According to r2SCAN+D3(BJ), Al3Li5Ca4 (space group P2/m) (remark: doubtful) has a formation energy referenced to the Fd-3m phases of CaAl2 and CaLi2 of -4.883 meV atom⁻¹.
At the HSE06@PBE level, ordered Ge1.5Si1.5N4 (space group P-6) shows a calculated maximum bandgap in the neighbourhood of the Fermi energy of 4.796 eV and a calculated energy gap between occupied and unoccupied states of 4.796 eV.
At the PW91 level, ordered Ga0.4Al0.6Sb (space group C2) shows a calculated smallest valence-to-conduction band gap at the same k-point of 1.006 eV.
At the DFT (PBEsol) level, a neutral Hf vacancy in Hf3As2S3 (space group P-62m) (24-atom cell, from the pure elements) shows a defect formation enthalpy ΔHf of 4.99 eV.
According to r2SCAN meta-GGA, the (110) surface of AlCo2Nb (space group P4/mmm) (thickness t = 5.9 Å) has an E_vac − EF of 4.37 eV.
According to DFT (PBE), the (11-20) surface of AlCu (space group R-3m) (9.7 Å film) has a specific surface energy of 1.10 J/m².
According to r2SCAN+D3(BJ)-ATM, the (001) surface of orthorhombic LaScO3 (space group Pnma) (5.6 Å film) has a specific surface energy of 1.45 J/m².
At the DFT (PBE) level, the (010) surface of Ge2N2O (space group Cmc21) (thickness t = 5.8 Å) shows an electron affinity χ of 4.98 eV.
At the DFT (PBE) level, the (110) surface of BiNa (space group P4/mmm) (thickness t = 4.9 Å) shows a specific surface energy of 0.23 J/m².
At the DFT (PBE) level, the (110) surface of CrTiN2 (space group P4/mmm) (thickness t = 4.2 Å) (remark: doubtful: it includes the strain energy of another functional's geometry) shows a specific surface energy of 1.17 J/m².
At the DFT (PBE) level, zinc-blende GaAs shows an a-axis lattice constant of 5.747 angstrom, a mass density of 5.062 g/cm3, an average distance from each atom to its closest neighbor of 2.488 angstrom and an As–neighbour distance averaged over the 4 closest atoms of 2.488 angstrom. When it is measured, a = 5.65 Å (zincblende, 298 K) and the density is 5.32 g/cm³ (cubic, 298 K).
According to DFT (PBEsol), a neutral vacant C site (site 1 of 3) in Ta4HfC5 (space group R-3m) (40-site supercell) has an average DOS within approximately ±0.4 eV of the Fermi level of 0.307 states/eV per atom.